monoclinic Nb10GaGe (C2/m, monoclinic) by vdW-DF-cx (remark: doubtful: it includes the strain energy of another functional's geometry) → E_form -0.16 eV/atom
orthorhombic Hf2NbRh6Zn3 (Immm, orthorhombic) by WC (remark: doubtful: it includes the strain energy of another functional's geometry) → E_form -0.74 eV/atom
hexagonal CaHfCu4Al2 (P-6m2, hexagonal) by rVV10 → E_form -0.27 eV/atom
TiPt2 (Cmcm) by HSE06 (remark: doubtful: it includes the strain energy of another functional's geometry) → E_form -1.01 eV/atom